Computed values

Calculations on the hafnium zirconium sulfide Hf2ZrS6 in Cm (+1% axial strain in the [100] direction) with r²SCAN yield a calculated minimum direct energy gap of 1.420 eV.
With LC-ωPBE, we obtain for the barium gold phosphide Ba2AuP in R3m a calculated minimum direct energy gap of 5.216 eV.